[HSE06 on r2SCAN geometries] amorphous In-Ga-Zn oxide (In:Ga:Zn = 3:1:2), O atom (bonded to 1 In, 1 Ga and 2 Zn; 3.60 Å from the defect) at an O vacancy (charge 0; the missing O was bonded to 1 In, 2 Ga and 1 Zn; nearest metals In at 1.7 Å, Ga at 2.0 Å, Zn at 2.1 Å, Ga at 2.2 Å and In at 3.7 Å) (remark: such values missed their lab check; a learned potential made the glass; it may ionize in a larger cell): ¹⁷O quadrupolar coupling constant C_Q = -2.44 MHz
[TASK on r2SCAN+rVV10 geometries] 2H-phase MoSe2 (P63/mmc) with 3.12% Re-for-Mo substitution (dopant concentration 5.0×10²⁰ cm⁻³), periodically doped bulk layered solid, neutral dopants, cell held at the pristine r2SCAN+rVV10 size and shape, no spin-orbit interaction (remark: not checked against measurements; its carriers are neither clearly free nor bound): energy of the conduction valley at 0.25 of the way from K to H relative to the band edge (undoped host) = 0.033 eV, depth of the valence valley at K below the valence band edge (undoped host) = 0.330 eV, change on doping in the depth of the valence valley at K below the valence band edge = -0.005 eV
[HSE06-D3(BJ)//r2SCAN+rVV10] Ge-terminated Si(001)-(2×1), clean apart from the reaction site, with Ge as the top atomic layer, reaction SiH2CH3* → SiH2* + CH3* (decomposition of an adsorbed fragment; the group's CH3 moves to a surface Ge atom that is two bonds from its site, and its Si atom bonds to a surface Ge atom that is two bonds from its site) at the two atoms of one dimer (Ge-SiH2CH3 and Ge-H), 2.36 nm² slab cell (remark: not checked against measurements; a state with two lone dangling bonds may have a lower, spin-polarized form): E_rxn = 0.19 eV
[r2SCAN] Ru (#194), under uniaxial compression along [0001], all other stress components relaxed: energy increase ΔE over the unstrained state at 12% compressive strain = 407.7 meV per atom, energy increase ΔE over the unstrained state at 14% compressive strain = 542.0 meV per atom, energy increase ΔE over the unstrained state at 16% compressive strain = 684.7 meV per atom, energy increase ΔE over the unstrained state at 18% compressive strain = 811.4 meV per atom